Simulation summary

At the r²SCAN+rVV10 level, tetragonal B₂CS (I4̄2d, No. 122) shows a total magnetic moment per atom of 0.00 μ_B/atom.
At the DD-r²SCANH with spin-orbit coupling level, tetragonal Ga₂SiTe (I4̄2d, No. 122) shows an offset of the lowest direct gap above the band gap computed with DD-r²SCANH of 0.14 eV.
At the r2SCAN level, the (1 1 2) surface plane of orthorhombic Mn₂CoGe (Imm2, No. 44) shows a surface energy γ of 1.20 J/m^2.
At the Boltzmann equation in r²SCAN, with Mg's mass set to 112.4 level, zincblende magnesium telluride (temperature: 300, mass of: Mg, mass: 112.4) shows a share of κ_lat due to interband phonon tunnelling at room temperature (r2SCAN, Boltzmann equation, mass substitution on one element) of 1.00 %, a relative weight of four-phonon processes in the scattering of heat-conducting phonons at room temperature after changing the mass of one atomic species (r2SCAN Boltzmann transport) of 17.0 %, a mean free path above which phonons carry half of the heat at room temperature (Boltzmann transport equation, r²SCAN, altered mass for one element) of 104.5 nm, an a-axis lattice thermal conductivity κ_lat at room temperature with mass substitution on one element (r2SCAN, phonon BTE) of 9.21 W/m·K, a κl,b (300 K, BTE, r2SCAN, mass substitution on one element) of 9.21 W/m·K and a lattice thermal conductivity along the c axis at room temperature (BTE, r2SCAN, one element's mass modified) of 9.21 W/m·K.
According to r2SCAN, cubic Ni₆Zn₂C (Fm3̄m, No. 225) has a ΔHf of -0.17 eV/atom.
At the optB86b-vdW level, C3S2 (Cmce) shows a ΔHf of 0.65 eV/atom.
According to r²SCAN+U, with HSE06's ε∞, perovskite CaMoO₃ has a highest optical phonon frequency for q → 0 including the nonanalytic term of 782 1/cm and a highest principal index of refraction of 2.64.
According to r²SCAN+rVV10, Ti2Se (Pnnm) has a D_calc of 6.01 g/cm^3, a decomposition energy (negative if stable) of -26 meV/atom, an energy of cohesion of 5.14 eV/atom and a N(EF) of 0.64 per eV per atom.
At the r2SCAN level, the (0 1 0) surface plane of orthorhombic Li₂Tl₂GeTe₄ (Fmm2, No. 42) shows an ionization energy of 4.84 eV.
According to PBEsol+DMFT at 600 K, paramagnetic, monoclinic Y₂MnFeO₆ (P2₁/c, No. 14) (double counting: following, kelvin: 600) has a PM-state E_gap (DMFT) of 0.9 eV, a largest long-time local moment (z component, paramagnetic DMFT) of 4.67 μB and a max. local √⟨m_z²⟩ (DMFT) of 4.71 μB.
According to HSE06, orthorhombic Cs₇O₂I₃ (Cmmm, No. 65) has a calculated band gap of 1.98 eV.
At the DD-r²SCANH with spin-orbit coupling level, tetragonal YBi(AsO₄)₂ (I4̄m2, No. 119) shows an offset of the lowest direct gap above the band gap computed with DD-r²SCANH of 0.07 eV.
At the r²SCAN+U level, Zn3MnS4 (P3m1) shows a volume of 20.2 Å^3/atom.
According to r2SCAN, K2NiF4-type Rb₂MgF₄ (I4/mmm, No. 139) has a D_calc of 3.98 g/cm^3 and an energy of cohesion of 4.33 eV/atom.
At the PBEsol level, tetragonal ZrGeSb (P4/nmm, No. 129) shows an increase in Raman shift of the highest-energy Raman-allowed mode under a linear compression of 1% of 11.7 1/cm.
According to r²SCAN, at 300 K with vibrations, cubic Tm₆Cu₁₆Al₇ (Fm3̄m, No. 225) has a V(300 K) from r2SCAN with phonon contributions of 15.63 Å^3/atom.
According to r2SCAN, PbZr2O2 (I4/mmm) has a volume of 16.3 Å^3/atom.
At the r²SCAN+U level, rhombohedral CdNi₂TeO₆ (R3, No. 146) shows a mean free path at which the normalized cumulative κph reaches 0.5 at room temperature in r²SCAN+U BTE calculations of 60.8 nm and a Γ_4ph/Γ_total of heat-carrying phonons at room temperature (r2SCAN+U, BTE) of 4.8 %.
According to r2SCAN, hexagonal HfTiPd₆ (P6₃/mmc, No. 194) has a bulk elastic modulus of 196 GPa.
At the vdW-DF-cx level, TiFeSb (F-43m) shows a total magnetic moment per atom of 0.32 μ_B/atom.
According to r2SCAN, ZnGeAsP (Cc) has a D_calc of 4.78 g/cm^3, a decomposition energy (negative if stable) of 3 meV/atom and an energy of cohesion of 3.15 eV/atom.
According to Boltzmann equation in PET-MAD, on a structure that the potential relaxed and DFT didn't, tetragonal In₂GeTe (I4̄2d, No. 122) (temperature: 300) has a coherence (tunnelling) conductivity normalised to total κL at room temperature (BTE, MLIP force constants) of 1.65 %, a proportion of heat-carrying phonon scattering due to 4-phonon interactions at room temperature (Peierls-Boltzmann equation, machine-learning force field) of 24.2 %, a Λ at κ_cum/κL = 0.5 (MLP-based phonon BTE, 300 K) of 94.9 nm, a MLIP lattice thermal conductivity in the a direction at room temperature from the phonon BTE of 4.93 W/m·K, a bb component of the lattice thermal conductivity tensor at room temperature (BTE with MLIP force constants) of 4.93 W/m·K and a c-axis lattice thermal conductivity at room temperature from the Boltzmann transport equation with a machine-learned potential of 4.42 W/m·K.
At the r²SCAN with the coupling to phonons level, V8N (P42/mnm) shows a linear specific heat coefficient γel (r2SCAN, incl. any SOC correction) of 33.47 mJ/(mol K²).
According to r2SCAN, Sr2V3O9 (Cc) has a ΔHf of -2.95 eV/atom.